First-principles data

Formula; Symmetry; Case; Theory; Surface formation energy [J/m²]
(010)-oriented PuBi2 surface; Cmcm; -; r2SCAN+rVV10; 0.8
(100)-oriented MgSnN2 surface; Pna21; -; r2SCAN+rVV10; 1.9
Cu2ZnIn2S5; Cm; (010) surface; r2SCAN+rVV10; 0.7
(110)-oriented RuGe2 surface; C2/m; -; DFT-r2SCAN; 1.3